Relaxed structures from a DFT study of Be on Ga's site next to F on O's site in Ga2O3 (C2/m); on the Ga site with 4 O at a mean 1.84 Å and the O site with 3 Ga at a mean 1.91 Å

They can include metastable forms, forms that only their symmetry keeps from distorting, and reference structures, such as a clean host or a free molecule. Many lattices were held, and may come from another functional. Learned potentials proposed many of the starting structures, and made any amorphous part.

A supercell with the defect (1 Be, 1 F, 67 Ga and 101 O atoms, charge +1, net moment 1 μB), relaxed in HSE06:
170
Lattice="-3.3507 -4.5598 -11.2842 -1.3888 -12.1593 5.641 -10.8679 6.0797 -5.6454" pbc="T T T"
Ga -13.525 1.524 -15.271
O -13.047 -4.572 -13.46
O -13.06 -1.507 -13.502
O -13.053 1.531 -13.5
Ga -10.156 -3.022 -12.976
Ga -10.176 0.024 -12.948
O -9.189 -1.499 -12.663
O -9.205 -4.555 -12.639
Ga -13.396 -3.019 -12.354
Ga -13.428 -6.08 -12.295
Ga -13.396 0.015 -12.34
O -5.393 -4.564 -11.659
O -11.507 -3.026 -11.676
O -11.515 0.01 -11.648
O -11.491 -6.081 -11.542
O -13.542 -7.568 -10.871
O -7.455 -6.086 -10.912
O -13.528 -4.6 -10.871
O -7.453 -3.046 -10.921
O -13.557 -1.528 -10.926
Ga -11.657 -7.676 -10.32
Ga -11.638 -4.466 -10.321
Ga -11.679 -10.667 -10.246
Ga -5.552 -6.082 -10.24
Ga -5.562 -3.041 -10.239
Ga -11.682 -1.496 -10.224
Ga -11.68 1.527 -10.233
O -3.636 -6.076 -9.928
O -9.789 -4.573 -9.888
O -9.772 -1.527 -9.922
O -9.764 1.514 -9.928
O -9.815 -7.595 -9.831
Ga -8.788 -9.121 -9.626
Ga -8.785 -6.084 -9.611
Ga -8.785 -3.045 -9.619
Ga -8.784 -0.01 -9.623
O -12.021 -12.163 -9.085
O -12.004 -9.101 -9.09
O -5.883 -7.603 -9.076
O -5.9 -4.564 -9.084
O -12.001 -3.055 -9.089
O -5.903 -1.52 -9.08
O -12.021 0.007 -9.071
O -11.971 3.067 -9.1
F -11.957 -6.127 -8.773
O -8.341 -12.143 -7.853
O -8.394 -9.086 -7.838
O -8.335 -6.104 -7.84
O -8.372 -3.075 -7.837
O -8.343 -0.02 -7.847
Ga -5.438 -10.643 -7.304
Ga -11.629 -9.093 -7.314
Ga -5.395 -7.601 -7.311
Ga -5.457 -4.561 -7.304
Ga -11.552 -3.137 -7.302
Ga -5.437 -1.512 -7.303
Ga -11.561 -0.037 -7.293
Ga -11.562 3.028 -7.312
Be -11.589 -5.987 -7.105
O -4.455 -12.166 -7.001
O -10.601 -10.59 -7.023
O -4.429 -9.133 -7.007
O -4.437 -6.068 -7.018
O -10.656 -4.705 -6.999
O -4.464 -3.043 -7.016
O -10.596 -1.574 -7.015
O -10.584 1.501 -7.014
O -10.571 4.555 -7.048
O -10.691 -7.462 -6.894
Ga -8.667 -13.673 -6.7
Ga -8.679 -10.632 -6.691
Ga -8.581 -7.587 -6.656
Ga -8.742 -4.588 -6.685
Ga -2.564 -3.036 -6.691
Ga -8.687 -1.54 -6.684
Ga -8.672 1.506 -6.699
O -12.842 -6.064 -6.062
O -6.787 -13.679 -6.013
O -6.783 -10.629 -6.015
O -12.925 -9.111 -6.016
O -6.732 -7.605 -6.009
O -6.791 -4.567 -6.008
O -6.786 -1.528 -6.006
O -6.783 1.517 -6.022
O -8.838 -12.148 -5.286
O -8.816 -9.103 -5.294
O -8.803 -6.096 -5.282
O -2.698 -4.55 -5.275
O -8.845 -3.055 -5.273
O -2.704 -1.51 -5.284
O -8.835 -0.01 -5.274
O -8.83 3.041 -5.296
Ga -13.079 -7.574 -4.655
Ga -6.95 -12.159 -4.599
Ga -6.919 -9.125 -4.592
Ga -6.912 -6.071 -4.598
Ga -6.946 -3.046 -4.61
Ga -6.948 -0.01 -4.601
Ga -6.937 3.031 -4.611
O -11.095 -7.604 -4.505
O -5.037 -15.199 -4.28
O -5.037 -12.155 -4.28
O -5.013 -9.119 -4.279
O -5.012 -6.078 -4.27
O -5.034 -3.038 -4.264
O -5.039 0.002 -4.27
O -11.149 1.518 -4.255
O -11.137 -4.546 -4.248
O -11.154 -1.512 -4.245
Ga -4.065 -13.68 -3.972
Ga -4.047 -10.641 -3.973
Ga -10.154 -9.139 -4.005
Ga -4.028 -7.599 -3.978
Ga -10.156 -6.067 -4.013
Ga -4.037 -4.552 -3.978
Ga -10.161 -3.024 -3.953
Ga -4.047 -1.515 -3.986
Ga -10.159 0.002 -3.96
Ga -10.166 3.045 -3.994
O -7.291 1.519 -3.451
O -7.284 -10.637 -3.44
O -7.267 -7.599 -3.447
O -7.284 -4.561 -3.44
O -7.293 -1.528 -3.422
O -3.59 -13.687 -2.211
O -3.574 -10.632 -2.214
O -9.739 -9.12 -2.232
O -3.575 -7.598 -2.206
O -9.735 -6.104 -2.234
O -3.592 -4.552 -2.199
O -9.702 -3.032 -2.169
O -3.6 -1.519 -2.206
O -3.599 1.52 -2.212
Ga -6.813 -10.648 -1.664
Ga -6.816 -7.607 -1.671
Ga -6.807 -4.568 -1.68
Ga -6.83 -1.518 -1.651
O -5.821 -12.162 -1.379
O -5.83 -9.124 -1.378
O -5.832 -6.085 -1.373
O -11.968 -4.56 -1.364
O -5.857 -3.039 -1.326
Ga -3.875 -12.153 -1.066
Ga -10.057 -7.613 -1.055
Ga -10.066 -4.585 -1.072
Ga -3.931 0.003 -1.051
Ga -3.917 -9.12 -1.047
Ga -3.919 -6.083 -1.046
Ga -3.927 -3.037 -1.042
O -2.031 -9.121 -0.363
O -8.167 -7.602 -0.379
O -2.036 -6.078 -0.353
O -8.165 -4.575 -0.386
O -2.035 -3.04 -0.366
O -4.078 -10.65 0.355
O -4.089 -7.599 0.362
O -10.214 -6.069 0.354
O -4.098 -4.55 0.373
Ga -2.173 -10.646 1.005
Ga -2.195 -4.564 1.048
Ga -2.198 -7.605 1.05
O -6.417 -9.123 1.362
O -6.423 -6.079 1.364
Ga -5.421 -10.643 1.645
Ga -5.431 -7.602 1.652
O -2.489 -12.166 2.182
O -2.538 -9.13 2.198
O -2.551 -6.078 2.211
Ga -2.087 -12.163 3.971
Ga -2.096 -9.124 3.971
